At the r²SCAN level, an ordered alloy with beryllium at a site fraction x = 1/16 on the germanium sublattice of germanium (Ge) (space group Fd-3m) (neutral Ge₁₅Be supercell, space group R3m, uniaxial tension along [111], all other stress components relaxed) shows a transverse strain (along [1-10], at 15% tensile strain) of -2.2 %, a transverse strain (along [1-10], at 17.5% tensile strain) of -2.3 %, a transverse strain (along [1-10], at 20% tensile strain) of -2.5 %, a transverse strain (along [1-10], at 21.1% tensile strain) of -2.4 %, a transverse strain (along [1-10], at 22.5% tensile strain) of -2.4 % and a transverse strain (along [1-10], at 25% tensile strain) of -0.1 %. According to r²SCAN, zirconium(III) nitride (ZrN) (space group Fm-3m) (compression ∥ [110], all other σij = 0) (remark: past the first instability in r2SCAN) has a transverse strain (perpendicular to the load and to [001], at 30% compressive strain) of 21.0 %. At the r²SCAN level, an ordered alloy with In on 1 of 16 Mo sites in Mo (space group Im-3m) (neutral Mo15In cell of symmetry Pm-3m, in tension along [100], other stresses relaxed) shows a transverse strain (perpendicular to the load and to [010], at 1% tensile strain) of -0.3 %, a transverse strain (perpendicular to the load and to [010], at 2.5% tensile strain) of -0.7 %, a transverse strain (perpendicular to the load and to [010], at 5% tensile strain) of -1.4 %, a transverse strain (perpendicular to the load and to [010], at 7.5% tensile strain) of -2.1 %, a transverse strain (perpendicular to the load and to [010], at 10% tensile strain) of -2.8 % and a transverse strain (perpendicular to the load and to [010], at 11.2% tensile strain) of -3.3 %. At the r²SCAN level, Ag₃Sn (space group Pmmn) (D0ₐ-type (b < c < a), uniaxial tensile stress along [001]) shows a transverse strain (perpendicular to the load and to [100], at 1% tensile strain) of -0.4 %, a transverse strain (perpendicular to the load and to [100], at 2.5% tensile strain) of -1.0 %, a transverse strain (perpendicular to the load and to [100], at 5% tensile strain) of -2.0 %, a transverse strain (perpendicular to the load and to [100], at 7.5% tensile strain) of -3.0 %, a transverse strain (perpendicular to the load and to [100], at 10% tensile strain) of -3.9 % and a transverse strain (perpendicular to the load and to [100], at 12.5% tensile strain) of -4.6 %. According to r²SCAN, GaN (space group F-43m) (in tension along [111], other stresses relaxed) has a transverse strain (along [1-10], at 1% tensile strain) of -0.2 %, a transverse strain (along [1-10], at 2.5% tensile strain) of -0.4 %, a transverse strain (along [1-10], at 5% tensile strain) of -0.8 %, a transverse strain (along [1-10], at 7.5% tensile strain) of -1.0 %, a transverse strain (along [1-10], at 10% tensile strain) of -1.2 % and a transverse strain (along [1-10], at 12.5% tensile strain) of -1.2 %. At the r²SCAN level, titanium trialuminide (TiAl₃) (space group I4/mmm) (D0₂₂, uniaxial tension along [001], other stresses relaxed) shows a transverse strain (perpendicular to the load and to [100], at 15% tensile strain) of -1.3 %, a transverse strain (perpendicular to the load and to [100], at 17.5% tensile strain) of -1.3 % and a transverse strain (perpendicular to the load and to [100], at 20% tensile strain) of -1.4 %. According to r²SCAN, hafnium(III) nitride (HfN) (space group Fm-3m) (tensile axis ∥ [111], all other σij = 0) (remark: past the first instability in r2SCAN) has a transverse strain (perpendicular to the load and to [1-10], at 20% tensile strain) of -3.9 %, a transverse strain (perpendicular to the load and to [1-10], at 22.5% tensile strain) of -4.0 %, a transverse strain (perpendicular to the load and to [1-10], at 25% tensile strain) of -4.1 %, a transverse strain (perpendicular to the load and to [1-10], at 27.5% tensile strain) of -4.2 %, a transverse strain (perpendicular to the load and to [1-10], at 30% tensile strain) of -4.2 % and a transverse strain (perpendicular to the load and to [1-10], at 32.5% tensile strain) of -4.2 %. According to r²SCAN, an ordered alloy with Te on 1 of 16 W sites in W (space group Im-3m) (neutral W15Te cell of symmetry Pm-3m, in tension along [100], other stresses relaxed) has a transverse strain (along [010], at 15% tensile strain) of -4.8 %, a transverse strain (along [010], at 16.2% tensile strain) of -5.2 % and a transverse strain (along [010], at 17.5% tensile strain) of -5.7 %. At the r²SCAN level, aluminium arsenide (AlAs) (space group F-43m) (uniaxial tension along [100] superimposed on a constant hydrostatic pressure of 8 GPa, other stress components relaxed, stress and strain relative to the hydrostatic state) shows a transverse strain (along [010], at 1% tensile strain) of -0.4 %, a transverse strain (along [010], at 2.5% tensile strain) of -0.9 %, a transverse strain (along [010], at 5% tensile strain) of -1.8 %, a transverse strain (along [010], at 7.5% tensile strain) of -2.6 %, a transverse strain (along [010], at 10% tensile strain) of -3.3 % and a transverse strain (along [010], at 12.5% tensile strain) of -4.0 %. According to r²SCAN, an ordered alloy with hafnium at a site fraction x = 1/8 on the titanium sublattice of titanium(III) nitride (TiN) (space group Fm-3m) (neutral Ti7HfN8 cell of symmetry Fm-3m, in tension along [100], other stresses relaxed) has a transverse strain (along [010], at 1% tensile strain) of -0.2 %, a transverse strain (along [010], at 2.5% tensile strain) of -0.4 %, a transverse strain (along [010], at 5% tensile strain) of -0.8 %, a transverse strain (along [010], at 7.5% tensile strain) of -1.1 %, a transverse strain (along [010], at 10% tensile strain) of -1.4 % and a transverse strain (along [010], at 12.5% tensile strain) of -1.8 %. At the r²SCAN level, WC (space group P-6m2) (WC-type structure, in tension along [10-11], other stresses relaxed) shows a transverse strain (perpendicular to the load and to [-12-10], at 1% tensile strain) of -0.2 %, a transverse strain (perpendicular to the load and to [-12-10], at 2.5% tensile strain) of -0.4 %, a transverse strain (perpendicular to the load and to [-12-10], at 5% tensile strain) of -0.8 %, a transverse strain (perpendicular to the load and to [-12-10], at 7.5% tensile strain) of -1.3 %, a transverse strain (perpendicular to the load and to [-12-10], at 10% tensile strain) of -1.9 % and a transverse strain (perpendicular to the load and to [-12-10], at 12.5% tensile strain) of -2.7 %. At the r²SCAN level, strontium difluoride (SrF₂) (space group Fm-3m) (fluorite lattice, pulled along [110], free to deform laterally and in shear) (remark: past the first instability in r2SCAN) shows a transverse strain (along [001], at 30% tensile strain) of -1.8 % and a transverse strain (along [001], at 32.5% tensile strain) of -1.6 %. According to r²SCAN, burnt lime (CaO) (space group Fm-3m) (tensile axis ∥ [110], all other σij = 0) (remark: past the first instability in r2SCAN) has a transverse strain (perpendicular to the load and to [001], at 17.5% tensile strain) of -1.4 %, a transverse strain (perpendicular to the load and to [001], at 20% tensile strain) of -1.2 %, a transverse strain (perpendicular to the load and to [001], at 22.5% tensile strain) of -1.0 %, a transverse strain (perpendicular to the load and to [001], at 25% tensile strain) of -0.7 %, a transverse strain (perpendicular to the load and to [001], at 27.5% tensile strain) of -0.3 % and a transverse strain (perpendicular to the load and to [001], at 30% tensile strain) of 0.1 %. According to r²SCAN, iridium(IV) oxide (IrO₂) (space group P4₂/mnm) (rutile-type, tension parallel to [110] (other stress components fully relaxed)) has a transverse strain (perpendicular to the load and to [001], at 1% tensile strain) of 0.0 %, a transverse strain (perpendicular to the load and to [001], at 2.5% tensile strain) of -0.1 %, a transverse strain (perpendicular to the load and to [001], at 5% tensile strain) of -0.1 %, a transverse strain (perpendicular to the load and to [001], at 7.5% tensile strain) of -0.2 %, a transverse strain (perpendicular to the load and to [001], at 10% tensile strain) of -0.2 % and a transverse strain (perpendicular to the load and to [001], at 12.5% tensile strain) of -0.3 %. At the r²SCAN level, cadmium(II) telluride (CdTe) (space group F-43m) (compression ∥ [111], all other σij = 0) shows a transverse strain (along [1-10], at 24% compressive strain) of 7.1 %.